First-principles data

Compound, Case, Functional, Remark, Result
amorphous In-Zn oxide (In:Zn = 1:3), "O atom (neighbours Zn at 1.90 Å (which has 4 O), Zn at 1.91 Å (4 O), Zn at 1.96 Å (4 O), In at 2.17 Å (6 O)), defect-free, quenched sample 5", r2SCAN ΔSCF, not checked against measurements; a learned potential made the glass, ΔBE(O 1s) relative to the O mean in the defect-free film 0.51 eV
ZrO₂ on SiO₂/Si(001), O atom (bonded to 2 Si at 1.67 to 1.68 Å with an angle of 168°; 1.7 Å from the defect's centre; 2.5 Å into the amorphous SiO2 from the Si/SiO2 interface at the channel's upper face) at interstitial H (charge +1; 1.0 Å into the amorphous SiO2 from the Si/SiO2 interface at the channel's upper face) in a stack, HSE06 ΔSCF, atoms' shifts narrowly missed their lab check; one small model of the interface, "ΔBE of O 1s (reference: mean line inside the a-SiO₂ on top of the channel, defect absent) 0.85 eV"